Computed values

We ran rev-vdW-DF2//r2SCAN+rVV10 on HNMe2 adsorbed on AlN(0001), with OH on three in four of the top Al atoms and H2O on the rest (coverage 1.00 per nm², reacted: C2H8N (with H from the surface, unbound)) (remark: not checked against measurements; the slab has an unscreened polarization field; the surface is metastable, as it has a lower form; other products may be lower) and found that its reactive chemisorption energy, gas-phase reference (negative = exothermic) is -1.07 eV.
When N2H4 adsorbed on GaN(0001), with OH on three in four of the top Ga atoms and H2O on the rest (coverage 0.95 per nm², reacted: N2H5 (with H from the surface, unbound)) is calculated with RPBE-D3//r2SCAN+rVV10 (remark: not checked against measurements; the slab has an unscreened polarization field; the surface is metastable, as it has a lower form; other products may be lower), the reactive chemisorption energy, gas-phase reference (negative = exothermic) is -0.97 eV.
When acetylacetone (enol) adsorbed on hydroxylated tetragonal SrTiO3(001), SrO-ended, with 3.3 OH that bridge two Sr and 3.3 lattice OH per nm² (coverage 0.83 per nm², reacted: split into C5H7O2 (on Sr) and H (on O), 1 O-H bond opened) is calculated with HSE06-D3//r2SCAN+rVV10 (remark: not checked against measurements; the real surface's reconstruction is left out; the surface is metastable, as it has a lower form; other products may be lower), the reactive chemisorption energy, gas-phase reference (negative = exothermic) is -2.00 eV.
When EtOH adsorbed on β-Si3N4(0001) with 6.0 Cl and 6.0 NH per nm² (coverage 0.67 per nm², reacted: split into C2H5O (on Si) and HCl (with Cl from the surface, unbound), 1 O-H bond opened) is calculated with r2SCAN+rVV10 (remark: not checked against measurements; other products may be lower), the reactive chemisorption energy, gas-phase reference (negative = exothermic) is -0.60 eV.
When MoO2Cl2 adsorbed on fluorinated bixbyite In2O3(111), with 10.1 F per nm² (coverage 0.56 per nm², reacted: MoO2FCl2 (with F from the surface, on F and In)) is calculated with ωB97M-V//r2SCAN+rVV10 (remark: not checked against measurements; one of several forms of this termination; other products may be lower), the reactive chemisorption energy, gas-phase reference (negative = exothermic) is -1.71 eV.
When CF2 on the bare (001) surface of anatase TiO2 (coverage 0.78 per nm², reacted: split into CF (on O and Ti) and F (on Ti), 1 C-F bond opened) is calculated with rev-vdW-DF2//r2SCAN+rVV10 (remark: not checked against measurements; the real surface's reconstruction is left out; the surface is metastable, as it has a lower form; other products may be lower), the reactive chemisorption energy, gas-phase reference (negative = exothermic) is -3.40 eV.
We ran r2SCAN+rVV10 on MoF6 adsorbed on the clean m-HfO2(001) surface (coverage 0.95 per nm², reacted: split into MoF4 (on Hf and O) and 2 × F (on Hf), 2 Mo-F bonds opened) (remark: not checked against measurements; the surface is metastable, as it has a lower form; other products may be lower) and found that its reactive chemisorption energy, gas-phase reference (negative = exothermic) is -5.73 eV.
When O3 on SH/H-terminated Ge(100)-(2×1), one of each per dimer, with the SH groups all on one side of the dimer row (coverage 0.78 per nm², reacted: split into O2 (on Ge) and O (on Ge), 1 O-O bond opened) is calculated with HSE06-D3//r2SCAN+rVV10 (remark: not checked against measurements; other products may be lower), the reactive chemisorption energy, gas-phase reference (negative = exothermic) is -5.70 eV.
When SiHCl3 adsorbed on bare TiN(111), ending in Ti (coverage 1.08 per nm², reacted: split into SiH (on Ti) and 3 × Cl (on Ti), 3 Si-Cl bonds opened) is calculated with r2SCAN+rVV10 (remark: this method missed its lab check; the slab's magnetism is unchecked; the slab's magnetism is probably much exaggerated; other products may be lower), the reactive chemisorption energy, gas-phase reference (negative = exothermic) is -8.02 eV.
We ran rev-vdW-DF2 on CF2/IrO2(110), clean surface (coverage 0.83 per nm², reacted: split into CF (on Ir and O) and F (on Ir), 1 C-F bond opened) (remark: the same calculation in r2SCAN+rVV10 missed its lab check; the thin slab distorts; other products may be lower) and found that its reactive chemisorption energy, gas-phase reference (negative = exothermic) is -4.38 eV.
We ran rev-vdW-DF2 on WF6 adsorbed on the bare (0001) facet of Re (coverage 0.95 per nm², reacted: split into WF5 (on Re) and F (on Re), 1 W-F bond opened) (remark: the same calculation in r2SCAN+rVV10 missed its lab check; other products may be lower) and found that its reactive chemisorption energy, gas-phase reference (negative = exothermic) is -1.14 eV.
We ran r2SCAN+rVV10 on the SiH2Cl2 adsorbate on a bare (001)-oriented slab of β-Mo2N-structured tetragonal W2N (coverage 0.68 per nm², reacted: split into SiCl (on W), 2 × H (on W) and Cl (on W), 2 Si-H and 1 Si-Cl bonds opened) (remark: this method missed its lab check; the surface is metastable, as it has a lower form; other products may be lower) and found that its reactive chemisorption energy, gas-phase reference (negative = exothermic) is -4.77 eV.
When Cl2/GaAs(110), clean surface (coverage 0.74 per nm², reacted: split into Cl (on As) and Cl (on Ga), 1 Cl-Cl bond opened) is calculated with RPBE-D3//r2SCAN+rVV10 (remark: the same calculation in r2SCAN+rVV10 missed its lab check; other products may be lower), the reactive chemisorption energy, gas-phase reference (negative = exothermic) is -3.15 eV.
When WF6 adsorbate on a clean amorphous Al2O3 substrate (coverage 0.90 per nm², reacted: split into WF5 (on Al and O) and F (on Al), 1 W-F bond opened) is calculated with rev-vdW-DF2//r2SCAN+rVV10 (remark: not checked against measurements; one small patch, and a learned potential made the glass; other products may be lower), the reactive chemisorption energy, gas-phase reference (negative = exothermic) is -2.84 eV.
We ran r2SCAN+rVV10 on RuO4 adsorbed on the bare (0001) facet of Ti (coverage 0.84 per nm², reacted: split into RuO (on Ti) and 3 × O (on Ti), 3 Ru-O bonds opened) (remark: this method missed its lab check; the slab's magnetism is unchecked; the slab's magnetism is probably much exaggerated; other products may be lower) and found that its reactive chemisorption energy, gas-phase reference (negative = exothermic) is -19.64 eV.
When InMe3 adsorbed on InP(100)-(2×2), ending in P dimers with one H each (coverage 0.72 per nm², reacted: split into InC2H6 (on P) and CH3 (on P), 1 In-C bond opened) is calculated with rev-vdW-DF2//r2SCAN+rVV10 (remark: not checked against measurements; other products may be lower), the reactive chemisorption energy, gas-phase reference (negative = exothermic) is -2.01 eV.